Simulation summary

bare Mo(110) versus 4H-SiC(0001), with one H on each top Si atom, initial uptake of MoO2Cl2 after the inhibitor (dimethylamino)trimethylsilane (100 Pa; a layer with a one-molecule gap in each cell wherever it stays), p<sub>precursor</sub> = 10 Pa by transition-state theory on rev-vdW-DF2//r2SCAN+rVV10 (no better than guessing on published processes) (remark: this method missed its lab check on sticking probabilities; first steps on ideal surfaces, not a film's selectivity; the limits are for a further step that takes 1 s or no time; this approach missed its lab check on selectivity; uptake on Mo(110) may be too high) → lower limit of log10 of the uptake rate on Mo(110) over that on H-terminated SiC (400 °C) 11.6, lower limit of log10 of the uptake rate on Mo(110) over that on H-terminated SiC (550 °C) 10.3, upper limit of log10 of the uptake rate on Mo(110) over that on H-terminated SiC (400 °C) 13.5, upper limit of log10 of the uptake rate on Mo(110) over that on H-terminated SiC (550 °C) 14.1